Calculated properties

LDA gives CoPd₄Zn (No. 123) a volume of 13.2 Å³ per atom. LDA predicts that MgIrAgIn (No. 111) (remark: doubtful: it includes the strain energy of another functional's geometry) has an energy relative to the F-43m order of -5.064 meV/atom. HSE06 gives CuV3O8 (C2/m) (-0.5% biaxial strain in the (010) plane) (remark: doubtful: the result may have an error that comes from the set-up or the analysis) a magnetic moment of 0.00 μB per atom. PBEsol gives SnSeTe (No. 12) a volume of 27.4 Å³ per atom.